Calculated properties

| Compound | Symmetry | Case | Theory | Remark | Result |
|---|---|---|---|---|---|
| ZnO | P63mc | (a+c)-type threading dislocation, Burgers vector 1/3⟨11-23⟩, line along [0001], glide plane (1-100), core structure: 5/7 ring, dipole array with cores 18 Å apart | HSE06 on r2SCAN geometries | not checked against measurements | dislocation line energy (core + elastic) 1.943 eV/Å |
| amorphous Al2O3 surface with OH at an areal density of 7.2 nm⁻² | - | C atom (bonded to 3 H and N; one of 3 alike) of intact adsorbed NMe3, surface coverage 0.90 nm⁻² | HSE06 ΔSCF on r2SCAN+rVV10 geometries | one small patch, and a learned potential made the glass; the surface is metastable, as it has a lower form | C 1s XPS binding energy referred to the vacuum level of the surface before adsorption and calibrated to a single measured peak 291.23 eV |
| bixbyite Y2O3 | - | calcium replacing yttrium, at the 8a Wyckoff position, CN = 6 (O), d_avg = 2.28 Å, Δμi = 0 for all exchanged species, referenced to the pure elements | HSE06 | a lower state may be missing; a hybrid suits this metal reservoir poorly; not checked against measurements | formation energy (EF = Eg/2) 2.63 eV; most stable charge state with the Fermi level at midgap -1 e; energy of formation for net charge +2 with the electron chemical potential at the VBM 4.12 eV; energy of formation for net charge +1 with the electron chemical potential at the VBM 4.31 eV; energy of formation for net charge 0 with the electron chemical potential at the VBM 4.84 eV; energy of formation for net charge -1 with the electron chemical potential at the VBM 5.46 eV |
| polar Pca2₁ phase of HfO2 with 6.25 cat.% In and compensating vacancies on 1.56% of O sites | - | 0 GPa, one Hf30In2O63 quasirandom supercell, spatially uniform +P to −P switching, cross-plane oxygen motion through Pbcm | LDA | the same calculation in r2SCAN+rVV10 missed its lab check; real films switch at far lower fields | intrinsic switching field from the maximum slope of the energy path, forward 21.1 MV/cm; ideal coercive field from the steepest point of the switching energy profile, backward 18.7 MV/cm |
| TiO2/SiO2 superlattice (rutile phase, (100) stacking) | - | P2/m symmetry, alternating blocks of 3 and 3 cation planes, mechanically free | HSE06 on r2SCAN+rVV10 geometries | not checked against measurements | calculated band gap 3.10 eV |
| V_O defect in the interface region of a-HfO2 on a-InGaZn4O7 | - | 1.0 Å into the amorphous HfO2 from interface 1, total charge 0, reaction: the O vacancy + H2 → 2 H on its cations | r2SCAN + transition-state theory with a kT/h prefactor | one path at one site in one model; not checked against measurements | log10 k_−1 (k_−1 in s⁻¹, reverse step, ZPE-corrected) at 125 °C -6.8; log10 k_−1 (k_−1 in s⁻¹, reverse step, ZPE-corrected) at 400 °C 1.5 |
| Hf3Ni2Si3 | Cmcm | r2SCAN-optimized geometry with lattice parameters a < b < c | HSE06 + Boltzmann transport with a constant mean free path | the same calculation in r2SCAN missed its lab check | apparent charge-carrier density from the modulus of the mean Hall constant at 295 K 2.38 ×10²² cm⁻³; μH/λ at 295 K (mean free path λ in nm) 1.41 cm²/Vs |
| densified SiO2 glass | - | one HF molecule | r2SCAN+rVV10 | not checked against measurements; the glass is a bond-switching model | solution energy at the most stable site (relative to the free gas, negative if bound, median of 5 cells) -0.49 eV; dissolution energy at the most favorable site including zero-point energy (referenced to the free gas, negative for binding, median across 5 cells) -0.41 eV |
| interstitial O in amorphous In-Ga-Zn oxide (In:Ga:Zn = 2:3:1) | - | at a site where it rests at charge 0 as a peroxide ion, with O bonded to Ga at 2.11 Å, In at 2.20 Å, In at 2.54 Å, and O bonded to Ga at 2.16 Å, In at 2.17 Å, In at 2.48 Å | HSE06 (relaxed in HSE06) | a learned potential made the glass; not checked against measurements, and a related check on crystals missed; one site in one model; includes a lasting rearrangement of the glass | (0/2-) charge transition level above the VBM 1.63 eV |
| an extra Al atom in amorphous W2N | - | relaxed from the largest voids, mean over sites | r2SCAN | not checked against measurements; a learned potential made the glass; the glass settled further at some sites | dissolution energy relative to bulk Al -0.07 eV |
| Si2H6* + Cl* → SiH3SiH2* + HCl* on NiSi(111) (Ni/Si termination) | - | - | harmonic transition-state theory on RPBE//rev-vdW-DF2 | - | log10 of the forward rate constant in s⁻¹ at 200 °C, per site at unit coverages 1.5; log10 of the forward rate constant in s⁻¹ at 300 °C, per site at unit coverages 3.6; log10 of the forward rate constant in s⁻¹ at 400 °C, per site at unit coverages 5.1; common logarithm of the rate constant of the back reaction in s⁻¹ per site, at 300 °C and unit coverages 5.2 |
| hydroxylated monoclinic ZrO2(-111) with 4.5 bridging OH nm⁻² | - | reaction [C4H8O]H* + Hf(NMe2)4 → [C4H8O]Hf(NMe2)3* + HNMe2 (Hf(NMe2)4 = tetrakis(dimethylamido)hafnium) at a full inhibitor layer of butanal (bound by butanal + H* → C4H9O*; 3.0 per nm²), less one molecule per cell,, slab cell with a surface area of 1.33 nm² | r2SCAN+rVV10 | not checked against measurements; an unconfirmed saddle | TS energy relative to separated reactants -0.90 eV; Ea from the adsorbed state 1.18 eV |
| single W adatom on a pseudomorphic Mo monolayer on W(110) | - | - | r2SCAN+rVV10 | not checked against measurements; the added element's arrangement is assumed | adatom migration barrier for hopping in the most favorable direction 0.750 eV |
| gas-phase reaction MgCp(OEt) → MgCp + OEt | - | - | a collision-limit estimate on PBE0-D3(BJ) | not checked against measurements | log10 of the upper limit to the high-pressure-limit rate constant (s⁻¹) at 200 °C -22.3; log10 of the upper limit to the high-pressure-limit rate constant (s⁻¹) at 300 °C -15.1; log10 of the upper limit to the high-pressure-limit rate constant (s⁻¹) at 400 °C -10.1 |
| Zr2Ni2Sn | P4/mbm | - | TASK | not checked against measurements; the lattice has imaginary phonons at 295 K in one or more functionals | Sharvin conductance per unit area through the (001) plane 0.717 ×10¹⁵ S/m²; Sharvin conductance per unit area through the (100) plane 0.262 ×10¹⁵ S/m²; Sharvin conductance per unit area through the (110) plane 0.251 ×10¹⁵ S/m²; Sharvin conductance per unit area through the (101) plane 0.657 ×10¹⁵ S/m²; Sharvin conductance per unit area through the (111) plane 0.611 ×10¹⁵ S/m²; ballistic conductance per area, mean over all planes 0.443 ×10¹⁵ S/m² |
| Si | - | iron interstitial, net magnetization 3 μB (q = +1), 2 μB (q = 0) | DD-r2SCAN | this level is far from its measurements; such barriers missed their lab check, and real ones can be far lower | Marcus activation energy for electron capture by the defect in charge state +1 0.74 eV; ΔEb for h⁺ capture (Marcus), initial charge state 0 0.44 eV |
| In-Ga-Zn oxide (amorphous, 4:2:3 metal atomic ratio) | - | Zn atom (bonded to 5 O at 1.92 to 2.25 Å), melt-quench model no. 6, without defects | r2SCAN | such values missed their lab check; a learned potential made the glass | ⁶⁷Zn quadrupolar coupling constant C_Q -16.7 MHz; EFG asymmetry parameter η 0.66 |
| the gas-phase reaction WO2(NMe2)2 → WO2(NMe2) + NMe2 | - | - | a collision-limit estimate on PBE0-D3(BJ) | not checked against measurements | log10 of the upper limit to the high-pressure-limit rate constant (s⁻¹) at 200 °C -19.4; log10 of the upper limit to the high-pressure-limit rate constant (s⁻¹) at 300 °C -12.5; log10 of the upper limit to the high-pressure-limit rate constant (s⁻¹) at 400 °C -7.7 |
| transition state of the gas-phase oxidative addition Ru(tmm)(CO)2 + NH3 → RuH(NH2)(tmm)(CO)2 | - | singlet path; tmm: trimethylenemethane | ωB97X-D3(BJ) | - | absolute frequency of the imaginary mode 547 cm^-1; length of the extra carbon-hydrogen bond connecting the two reaction partners 1.92 angstrom; Mayer bond order (MBO) of the additional C–H bond linking the reactants 0.14; Hirshfeld partial charge summed over the first reactant's atoms 0.18 e |
| In-Ga-Zn oxide (amorphous, 1:1:2 metal atomic ratio) | - | Ga atom (with a share of the trapped electrons; neighbours O at 1.85, 1.85 and 1.87 Å; nearest metal In at 2.56 Å; 2.82 Å from the defect) at interstitial H (charge -1; as a hydroxyl; nearest metals Ga at 2.5 Å, In at 2.7 Å, Ga at 2.8 Å, In at 3.0 Å and Zn at 3.1 Å) | LAK ΔSCF on r2SCAN geometries | not checked against measurements; a learned potential made the glass; the structure isn't a minimum in HSE06; metals trap two of the electrons, and in HSE06 such forms are almost never as stable as charge +1; includes a lasting rearrangement of the glass; without the cell's charged background, about 0.2 eV higher per unit of positive charge | Ga 2p core-level shift (CLS) from the mean Ga binding energy in the pristine film -0.57 eV |
| the gas-phase dissociative electron attachment e⁻ + WCpH → WCp⁻ + H | - | - | ωB97M-V//ωB97X-D3(BJ) | not checked against measurements; a ground state's spin is unsure | thermochemical reaction threshold ΔE(0 K) 2.83 eV |
| O vacancy with 2 added F atoms near the amorphous Al2O3/amorphous In3GaZn2O8 interface | - | distance from interface 1 into the amorphous Al2O3: 0.4 Å | HSE06 | one site in one model; not checked against measurements | −ΔE for the capture of 2 free F atoms, with q = 0 before and after capture 11.20 eV |
| the gas-phase dissociative electron attachment e⁻ + TeH(OEt) → TeH + OEt⁻ | - | - | ωB97M-V//ωB97X-D3(BJ) | not checked against measurements | thermochemical reaction threshold ΔE(0 K) 0.38 eV |
| the reaction SiClI* → SiCl* + I* on Ni-terminated δ-Ni2Si(100) (axes b < a < c) | - | - | rev-vdW-DF2 | this method missed its lab check; an adsorbate has partly split; the saddle has no imaginary mode on a rigid slab | barrier height from the adsorbed reactant to the transition state 0.44 eV |
| O–Cu pair (neutral atoms, isolated) | - | lowest-energy state found, zero impact parameter, as a function of c.m. collision energy | scalar-relativistic MP2 | not checked against measurements | minimum internuclear distance at a collision energy of 1 eV 1.312 angstrom; minimum internuclear distance at a collision energy of 3 eV 1.254 angstrom; minimum internuclear distance at a collision energy of 10 eV 1.138 angstrom; minimum internuclear distance at a collision energy of 30 eV 0.973 angstrom; minimum internuclear distance at a collision energy of 100 eV 0.751 angstrom; minimum internuclear distance at a collision energy of 300 eV 0.560 angstrom |
| oxygen-vacancy–fluorine complex near the interface of an amorphous HfO2 film on amorphous SiO2 | - | distance from interface 1 into the amorphous HfO2: 0.3 Å | HISS | one site in one model; its depth differs with its charge; not checked against measurements | dissociation energy for release of a free F atom, defect charge q = +1 in both initial and final states 7.09 eV |
| LaF3 surface with (0001) orientation | - | reaction La* + 3 F* + CO(g) → La vacancy + LaF3(CO)(g) at a top La atom (originally bonded to 9 F), A = 1.33 nm² per surface cell | HSE06-D3(BJ)//r2SCAN+rVV10 | not checked against measurements | net reaction energy per atom removed 5.54 eV |
| SiOCN (amorphous, 11 at% H, model formula Si40O40N18C10H14) | - | one Xe atom, at rest in the lowest-energy site of one cell, centered 3.18 Å from the nearest atom of the pristine glass, shortest contact Xe–H 3.20 Å | r2SCAN+rVV10 | the glass is a bond-switching model | highest harmonic vibrational wavenumber of the guest in the rigid glass 40 cm^-1; 2nd highest harmonic frequency of the guest (host atoms fixed) 30 cm^-1; 3rd highest harmonic frequency of the guest (host atoms fixed) 20 cm^-1 |
| reaction Rh(hfac)(CO)2* → Rh(CF3C(O)CC(CF3)O)(CO)2* + H* on Rh(211) | - | hfac: hexafluoroacetylacetonate | rev-vdW-DF2 | - | C-H separation at the saddle point for the dissociating bond 1.71 angstrom; magnitude of the TS imaginary frequency with the slab atoms held fixed 825 cm^-1; net charge on the adsorbate at the saddle point (Bader partitioning) -0.84 e; change in forward activation energy on including zero-point energy -0.17 eV |
| *CF2O → *CF2 + *O over Ru(0001) | - | - | harmonic transition-state theory on r2SCAN+rVV10//rev-vdW-DF2 | the same calculation in rev-vdW-DF2 missed its lab check on barriers | base-10 logarithm of the forward reaction rate constant in s⁻¹ at 200 °C 5.0; base-10 logarithm of the forward reaction rate constant in s⁻¹ at 300 °C 6.4; base-10 logarithm of the forward reaction rate constant in s⁻¹ at 400 °C 7.5; common logarithm of the rate constant of the back reaction in s⁻¹ per site, at 300 °C and unit coverages 0.6; log10 of the reactive sticking coefficient at 300 °C -1.1 |
| monoclinic HfO2 | - | iridium replacing hafnium, net magnetization 1 μB (q = 0), 0 μB (q = -1) | r2SCAN | such energies were too low in their lab check | photon energy of vertical emission on electron capture at charge 0, if radiative 1.74 eV; vertical absorption energy for exciting an electron from the defect at charge -1 to the conduction band 3.37 eV |
| the gas-phase dissociation AsF2⁺ → AsF⁺ + F | - | - | ωB97M-V//ωB97X-D3(BJ) | not checked against measurements | D(0 K) 4.79 eV |